| Formula | Space group | System | Theory | Remark | Result |
|---|---|---|---|---|---|
| amorphous InGaZnO4 (cooled at 270 K/ps) | - | H atom (neighbours Zn at 1.63 Å (which has 3 O), Zn at 1.68 Å (4 O); nearest O at 2.56 and 2.79 Å) at an O vacancy holding one H (charge 0; as H on metal; the missing O was bonded to 2 In and 2 Zn; nearest metals Zn at 1.7 Å, Zn at 1.8 Å, Ga at 2.7 Å, In at 2.7 Å and Ga at 3.3 Å) | HSE06 on r2SCAN geometries | not checked against measurements; a learned potential made the glass; it may ionize in a larger cell; this form is never the stable one in HSE06 | A_iso(¹H) 7.3 MHz; smallest-magnitude eigenvalue of the ¹H hyperfine matrix 6.4 MHz; ¹H hyperfine coupling tensor principal component (intermediate in magnitude) 6.6 MHz; ¹H HFCC (largest-magnitude principal component) 8.9 MHz |
| clean TiN(100) surface | - | one impact of a neutral 50 eV Ar atom, incident at 75° from the normal, on a line that passes 1.63 Å from N at the top and 1.45 Å from Ti 0.2 Å below the top, slab at 0 K, depths below the host's highest atom, negative above it | r2SCAN molecular dynamics | one trajectory, not a mean | projectile depth d(t = 152 fs) -4.15 angstrom |
| quartz (SiO2) | P3221 | F_i-Ge_Si, most stable geometry for each charge state | HSE06 hybrid DFT | the supercell may bias an open shell's anisotropy; not checked against measurements | Fermi level above EV at which the stable charge state changes between 0 and -1, for a hydrostatic volume change of -1.5% 1.765 eV; Fermi level above EV at which the stable charge state changes between 0 and -1, for a hydrostatic volume change of +1.5% 1.695 eV; (0/-1) charge transition level above the VBM at -2% biaxial strain in the (001) plane 1.945 eV; CTL (0/-1) from the valence band edge at -1% strain, [100] uniaxial loading, most favourable orientation 1.763 eV; CTL (0/-1) from the valence band edge at +1% strain, [100] uniaxial loading, most favourable orientation 1.663 eV |
| reaction of adsorbed AlH3I with adsorbed ZrI3 to adsorbed ZrHI3 and adsorbed AlH2I on Al-terminated D0₂₃-ZrAl3(110) | - | - | optB88-vdW//rev-vdW-DF2 | the same calculation in rev-vdW-DF2 missed its lab check | activation barrier with respect to the separately adsorbed reactants 0.20 eV |